Computed values

| Formula | Case | Functional | Remark | Result |
|---|---|---|---|---|
| zinc-blende-type AlN alloyed with Ga at a cation fraction of 33.3% | fully relaxed, single Al₃₂Ga₁₆N₄₈ SQS | DFT-PBEsol | the same calculation in HSE06 missed its lab check | calculated band gap (counting any defect levels) 3.2 eV |
| Pca2₁ ZrO₂ with 6.25% Sm on cation sites, compensated by vacancies on 1.56% of O sites | unstressed, a single quasi-random Zr₃₀Sm₂O₆₃ supercell, uniform P reversal in which polar and spacer layers trade places | HSE06 on r2SCAN+rVV10 geometries | 4f levels left out | calculated band gap (at the transition state) 5.0 eV |
| rutile polymorph of TiO₂ | (100) film strained 50% of the way to the lattice of RuO2, space group Pnn2 | DD-PBE0 on r2SCAN+rVV10 geometries | not checked against measurements | calculated band gap 3.0 eV |
| Ruddlesden-Popper phase Sr₂TiO₄ | (001) epilayer with +2% biaxial strain, sp. gr. I4/mmm | DD-PBE0 on r2SCAN+rVV10 geometries | not checked against measurements | calculated band gap 3.7 eV |
| tetragonal (P42/nmc) ZrO2 with Ga on 6.25% of the cation sites and compensating vacancies on 1.56% of the O sites | stress-free, one quasi-random Zr30Ga2O63 cell | hybrid DFT (HSE06) | not checked against measurements | calculated band gap (counting any defect levels) 5.5 eV |
| perovskite CaTiO3 with 6 Zr for Ti in 8 formula units | one quasi-random cell, stress-free, space group P21 | DD-PBE0 on r2SCAN+rVV10 geometries | not checked against measurements | calculated band gap 5.2 eV |
| polar orthorhombic (Pca21) Hf0.25Zr0.75O2 with Sc on 6.25% of the cation sites and compensating vacancies on 1.56% of the O sites | stress-free, one quasi-random Zr23Hf7Sc2O63 cell | hybrid DFT (HSE06) | not checked against measurements | calculated band gap (counting any defect levels) 5.1 eV |
| polar orthorhombic (Pca21) Hf0.5Zr0.5O2 with Y on 6.25% of the cation sites, Ce on 3.12% of the cation sites and compensating vacancies on 1.56% of the O sites | stress-free, one quasi-random Zr15Hf14Y2CeO63 cell | HSE06 on r2SCAN+rVV10 geometries | not checked against measurements | calculated band gap (counting any defect levels) 3.6 eV |
| lithium and vanadium co-doped AlN, rocksalt phase, at 16.7% and 16.7% of the cation sites, respectively | fully relaxed, single Al₃₂Li₈V₈N₄₈ SQS | HSE06 on r2SCAN+rVV10 geometries | this method missed its lab check | calculated band gap (counting any defect levels) 1.3 eV |
| Pca2₁ HfO₂ with 6.25% Gd on cation sites, compensated by vacancies on 1.56% of O sites | (001) film, biaxial strain ε = 0%, one quasi-random cation arrangement in a Hf₃₀Gd₂O₆₃ cell | HSE06 on r2SCAN+rVV10 geometries | not checked against measurements; 4f levels left out | calculated band gap (counting any defect levels) 4.9 eV |
| wurtzite Al₀.₇₅Sc₀.₂₅N doped with 8.33% La on the cation sites | fully relaxed, single Al₃₂Sc₁₂La₄N₄₈ SQS | r2SCAN+rVV10 | the same calculation in HSE06 missed its lab check | calculated band gap (counting any defect levels) 2.9 eV |
| Pca2₁ ZrO₂ with 6.25% Ga on cation sites, compensated by vacancies on 1.56% of O sites | (001) film, biaxial strain ε = +1%, one quasi-random cation arrangement in a Zr₃₀Ga₂O₆₃ cell | HSE06 on r2SCAN+rVV10 geometries | not checked against measurements | calculated band gap (counting any defect levels) 5.1 eV |
| TiO₂ (rutile phase, 8-f.u. supercell, 4 Ti replaced with Te) | space group P1, single quasi-random configuration, relaxed stress-free cell | r2SCAN+rVV10 | not checked against measurements; functionals give different forms of the rutile cell | calculated band gap 2.3 eV |
| non-polar Pbcn phase of Hf₀.₅Zr₀.₅O₂ with 37.5% of the cations replaced by Sn | fully relaxed, single Sn₁₂Hf₁₀Zr₁₀O₆₄ SQS | HSE06 on r2SCAN+rVV10 geometries | not checked against measurements | calculated band gap (counting any defect levels) 5.0 eV |
| Pca2₁ ZrO₂ with 6.25% Al on cation sites, compensated by vacancies on 1.56% of O sites | coherent with the (001) plane of the polar phase at +1% biaxial strain, in its own most stable orientation, one SQS supercell (Zr₃₀Al₂O₆₃) | r2SCAN+rVV10 | not checked against measurements | calculated band gap (counting any defect levels) 4.0 eV |
| wurtzite ZnO with Sr on 4.17% of the cation sites | stress-free, one quasi-random Zn46Sr2O48 cell | DFT-PBEsol | the same calculation in HSE06 missed its lab check | calculated band gap (counting any defect levels) 0.8 eV |
| anatase TiO₂ with 1 Ti replaced by Hf in a supercell of 8 formula units | P4̄2m, stress-free | DFT (LDA) | not checked against measurements | calculated band gap 2.1 eV |
| Ca and Ti co-doped wurtzite AlN (16.7% and 16.7% of cation sites, respectively) | (0001) film, biaxial strain ε = +3%, one quasi-random cation arrangement in an Al₃₂Ca₈Ti₈N₄₈ cell | DFT-PBEsol | the same calculation in HSE06 missed its lab check | calculated band gap (counting any defect levels) 1.4 eV |
| Hf₀.₅Zr₀.₅O₂ (polar orthorhombic, Pca2_1) co-doped with Gd on 3.12% and Sc on 3.12% of cation sites, with charge-compensating vacancies on 1.56% of the O sublattice | fully relaxed, single Hf₁₅Zr₁₅GdScO₆₃ SQS | hybrid DFT (HSE06) | not checked against measurements; 4f levels left out | calculated band gap (counting any defect levels) 4.9 eV |
| B1-phase Al₀.₇₅Sc₀.₂₅N with B occupying 8.33% of cation sites | fully relaxed, single Al₃₂Sc₁₂B₄N₄₈ SQS | DFT (r2SCAN) | the same calculation in HSE06 missed its lab check | calculated band gap (counting any defect levels) 2.3 eV |
| Ca+V co-substituted AlN in the zinc blende structure (cation site fractions: Ca 16.7%, V 8.33%) | fully relaxed, single Al₃₆Ca₈V₄N₄₈ SQS | r2SCAN+rVV10 | the same calculation in HSE06 missed its lab check; a structure has almost no gap, so the k-mesh may be too coarse | calculated band gap (counting any defect levels) 0.0 eV |
| wurtzite GaN doped with 8.33% La on the cation sites | no applied stress, one quasirandom Ga₄₄La₄N₄₈ supercell, lowest-energy route found for polarity inversion of 48 f.u., path unconstrained | HSE06 on r2SCAN+rVV10 geometries | - | calculated band gap (at the transition state) 2.7 eV |
| rocksalt-phase Al₀.₈₃Sc₀.₁₇N, O on 12.5% of anion sites, compensating cation vacancies on 4.17% of cation sites | fully relaxed, single Al₃₈Sc₈N₄₂O₆ SQS | HSE06 on r2SCAN+rVV10 geometries | this method missed its lab check | calculated band gap (counting any defect levels) 3.7 eV |
| wurtzite GaN doped with 16.7% B on the cation sites | (0001) film, biaxial strain ε = +2%, one quasi-random cation arrangement in a Ga₄₀B₈N₄₈ cell | HSE06 on r2SCAN+rVV10 geometries | this method missed its lab check | calculated band gap (counting any defect levels) 3.1 eV |